Q: What does r²SCAN give for delafossite ScCuO2 (R-3m, #166)?
A: The lowest optical phonon at the zone centre (negative if imaginary) is 133.4 cm⁻¹, the mean lattice thermal conductivity at 300 K is 27.11 W/(m K), the lattice thermal conductivity across the c axis at 300 K is 22.59 W/(m K), the lattice thermal conductivity along the c axis at 300 K is 36.15 W/(m K) and the mean lattice thermal conductivity at 300 K with a single isotope of each element is 27.93 W/(m K).

Task: estimate the GGA-PBEsol result for tetragonal HgSnSe2 (P4/mmm, #123).
Answer: lowest optical phonon at the zone centre (negative if imaginary) 31.65 cm⁻¹

Task: estimate the GGA-PBEsol result for trigonal BaSr2ZnSi2O8 (P-3m1, #164) (-1.5% (11-20) biaxial strain).
Answer: lowest optical phonon at the zone centre (negative if imaginary) -45.13 cm⁻¹, mean electronic relative permittivity 3.572 and long-wavelength refractive index (mean over directions) 1.890

Q: What does r²SCAN give for trigonal Pd2Tl3 (P-3m1, #164) (-0.8% (10-10) biaxial strain)?
A: The lowest optical phonon at the zone centre (negative if imaginary) is 54.94 cm⁻¹.

Q: What does Stillinger-Weber (force field) give for zincblende mercury telluride (uniaxially strained by +2% along [111])?
A: The lowest optical phonon at the zone centre (negative if imaginary) is 168.9 cm⁻¹.

Q: What does PET-OMAD-S (machine-learned potential) give for cubic MgPtAgIn (F-43m, #216) (same cell size and shape as MgPtCuIn)?
A: The lowest optical phonon at the zone centre (negative if imaginary) is 103.8 cm⁻¹.

Q: What does HSE06 give for RuPtO4 (Cmmm) (at 4 GPa) (remark: doubtful: the run may have ended in a false, metastable or unconverged electronic or spin state)?
A: The lowest optical phonon at the zone centre (negative if imaginary) is -1301 cm⁻¹.

Task: estimate the PET-MAD-S 1.6 (machine-learned potential) result for tetragonal SrLaPd2 (P4/mmm, #123).
Answer: lowest optical phonon at the zone centre (negative if imaginary) 50.45 cm⁻¹

Q: What does SevenNet-l3i5 (machine-learned potential) give for trigonal SnPb2Se3 (P-3m1, #164)?
A: The lowest optical phonon at the zone centre (negative if imaginary) is 34.46 cm⁻¹.

Task: estimate the PET-OMat-S (machine-learned potential) result for Rh2CuPb (Fm-3m).
Answer: lowest optical phonon at the zone centre (negative if imaginary) 140.4 cm⁻¹

Task: estimate the SevenNet-l3i5+D3(BJ) (machine-learned potential) result for triclinic C2BrNO (P-1, #2) (at 1.5 GPa).
Answer: lowest optical phonon at the zone centre (negative if imaginary) 36.38 cm⁻¹

Q: What does GGA-PBEsol give for orthorhombic Nb3MoRu2 (Cmmm, #65) (-0.75% (001) biaxial strain)?
A: The lowest optical phonon at the zone centre (negative if imaginary) is 123.1 cm⁻¹.